Simulation summary

When hydrolytic cleavage of the silicon–oxygen bond of the SiO2 model compound Si(OH)2F-OSiH3 by H2O in an aqueous medium (+3 explicit H2O, pure H2O, associative) is calculated with ωB97M-V/SMD//B3LYP-D4 (remark: this method missed its lab check; the change with temperature is unreliable), the ΔG‡ at 80 °C (maximum rise in G from the reactants or any prior minimum) is 61.4 kJ mol⁻¹, the log10 of the reaction rate per bond in 1/s from the Eyring equation for pure water at 80 °C is 3.8, the ΔG‡ at 160 °C (maximum rise in G from the reactants or any prior minimum) is 75.6 kJ mol⁻¹ and the log10 of the reaction rate per bond in 1/s from the Eyring equation for pure water at 160 °C is 3.8.
We ran rev-vdW-DF2 on the reaction CHCHCHCCH* → CHCHCCH* + CH* on Al-terminated θ-CuAl2(001) and found that its TS bond distance of the cleaving C–C bond is 2.04 angstrom, its magnitude of the imaginary vibrational wavenumber at the saddle point, slab kept rigid is 305 cm⁻¹, its net atomic Bader charges summed over the adsorbate in the transition state is -4.24 e and its zero-point energy contribution to the forward activation barrier is -0.11 eV.
We ran ωB97M-V//r2SCAN+rVV10 on NH3 adsorbed on a full inhibitor layer of bis(dimethylamino)dimethylsilane (bound by SiMe2(NMe2)2 + H* → SiC4H12N* + C2H7N; 2.1 per nm²) on amorphous SiO2 with 4.1 OH/nm² (1.45 nm² surface unit cell) (remark: r2SCAN+rVV10 missed its lab check on layers' densities and losses; one patch of a glass that a learned potential made; the slab has a lower form) and found that its non-dissociative adsorption energy (negative if bound) is -0.31 eV.
When the reaction Ru(PhEt)(Et-chd) → Ru(PhEt)* + Et-chd* (Ru(PhEt)(Et-chd) = (1-ethyl-1,4-cyclohexadiene)(ethylbenzene)ruthenium) at a full inhibitor layer of aniline (bound by aniline → C6H6N* + ½ H2; 1.9 per nm²) on bare Ru(0001) (1.57 nm² cell) is calculated with optB88-vdW//r2SCAN+rVV10 (remark: not checked against measurements; an unconfirmed saddle; the inhibitors move aside, over an unknown barrier), the ETS relative to the separated reactants is 1.02 eV, the Ea from the adsorbed state is 2.27 eV and the shift of the transition-state energy by the inhibitor, inhibited less uninhibited surface, each at its best site is 2.84 eV.
We ran HSE06-D3(BJ)//r2SCAN+rVV10 on the etch step (*N)2(*NH)SiF + HF(g) + HF(g) → (*N)2SiF2···*NH2 + HF(g) (HF adding across the Si-N back bond (to *NH), with a second HF as the proton's relay) on (0001) surface of β-Si3N4 terminated by OH (6.0 nm⁻²) and NH (6.0 nm⁻²) (1.50 nm² supercell) (remark: one edge is a state of the slab's back; the surface is metastable, as it has a lower form) and found that its computed E_gap (thin slab, incl. surface states, before reaction) is 4.99 eV, its slab valence band maximum (VBM) including surface states, relative to vacuum, before reaction is -7.22 eV, its position of the slab's lowest empty level prior to reaction, with the vacuum level set to zero is -2.22 eV, its computed electronic gap of the thin product slab (surface states included, no gas-phase products present) is 5.01 eV, its position of the slab's highest occupied electronic level after the step and loss of any gaseous product (vacuum level set to zero) is -6.82 eV and its E_LUMO − E_vac of the slab (after the step, any gaseous product desorbed) is -1.80 eV.
When a Ga atom (neighbours O at 1.84, 1.94, 1.95 and 1.97 Å; nearest metal Ga at 2.68 Å; 1.86 Å from the defect) at an O vacancy (charge +1; the missing O was bonded to 3 Ga; nearest metals Ga at 1.6 Å, Ga at 1.9 Å, Ga at 2.2 Å, In at 3.2 Å and Ga at 3.7 Å) in amorphous In-Ga oxide (In:Ga = 1:2) is calculated with LAK on r2SCAN geometries (remark: a learned potential made the glass; this form is never the stable one in HSE06), the atomic s spin population ρs in the PAW sphere is 0.036 electrons, the atomic p spin population (PAW sphere) is 0.048 electrons and the d-orbital spin population in the atom's PAW sphere is 0.016 electrons.
We ran hybrid DFT (HSE06) on Na on Al's site in MgAl2O4 spinel [Fd-3m] and found that its spectral width of the emission at room temperature (e⁻ capture, initial q = -1) is 0.76 eV.
We ran CCSD(T)//ωB97X-D3(BJ) on H atom loss from gas-phase CH2FCH=CH2 to form CH2FCHCH (parent molecule: 3-fluoropropene) (remark: not checked against measurements) and found that its dissociation energy at 0 K is 4.74 eV.
When a Zn atom (neighbours O at 1.94, 2.06 and 2.17 Å; H at 1.61 Å; nearest metal Zn at 2.89 Å; 1.61 Å from the defect) at an O vacancy holding two H (charge 0; as two H on metals; the missing O was bonded to 2 Ga and 2 Zn; nearest metals Ga at 1.8 Å, Zn at 2.1 Å, Ga at 2.7 Å, Zn at 2.7 Å and Zn at 3.6 Å) in a-InGaZnO4 (low density, 5.24 g/cc) is calculated with DFT (r2SCAN) (remark: not checked against measurements; a learned potential made the glass; includes a lasting rearrangement of the glass; with the core hole its sign may differ), the Zn 1s binding energy shift without final-state effects, relative to the Zn average in the defect-free film is 0.05 eV and the Zn 1s binding energy shift in the initial-state approximation, relative to the same atom without the defect is 0.02 eV.
We ran RPBE + transition-state theory with a kT/h prefactor on AsGaIn≡As• near Al2O3 on As-terminated In0.5Ga0.5As(001) (1.4 Å into the In0.5Ga0.5As from interface 2, the lower As-terminated (001) face of In0.5Ga0.5As against Al2O3, total charge 0, reaction: among the atoms of As• + H2O, a step that breaks O-H and forms As-H) (remark: one path at one site in one model; a more direct path may be much lower; not checked against measurements) and found that its log10(k_reverse [s⁻¹]) at 125 °C, incl. ZPE is 10.5 and its log10(k_reverse [s⁻¹]) at 400 °C, incl. ZPE is 11.7.
When the step in which adsorbed Rh(CH2CHCH2)3 and adsorbed H react to give adsorbed Rh(CH2CHCH2)2 and adsorbed CH3CHCH2 on Al/Rh-terminated RhAl(110) is calculated with RPBE//rev-vdW-DF2 (remark: this method puts whole depositions too far uphill), the reaction energy relative to isolated adsorbed species, without coadsorbate interactions is -1.59 eV.
We ran DFT (r2SCAN) on diffusion of the N_As-V_As complex in gallium monoarsenide (GaAs) (path: the lowest for long-range travel, charge +1) (remark: a rival form or path lies close; this method missed its lab check) and found that its migration volume (positive if pressure raises the barrier) is 9.3 Å^3, its dE_m/dε for in-plane biaxial strain, (001) plane (ε > 0 in tension, min. over orientations) is -75 meV/%, its biaxial strain sensitivity of the activation energy for migration, (001) plane, tension positive, signed maximum over orientations is -5 meV/%, its lowest (signed) strain coefficient of the migration energy among orientations, under uniaxial tension along [110] is -93 meV/% and its upper limit over orientations of the slope of hopping barrier versus tensile strain, uniaxial loading along [110] is 53 meV/%.